According to r²SCAN+rVV10, UPtRbTe$_{3}$ (Cmcm, #63) has a mean Bader charge (Rb) of 0.79 e, a mean Bader charge (Pt) of -0.68 e, a mean Bader charge (U) of 1.71 e and a mean Bader charge (Te) of -0.61 e.

According to r²SCAN+rVV10, BiTlCs$_{2}$ (P2$_{1}$/m, #11) has a mean Bader charge (Cs) of 0.67 e, a mean Bader charge (Tl) of -0.27 e and a mean Bader charge (Bi) of -1.08 e.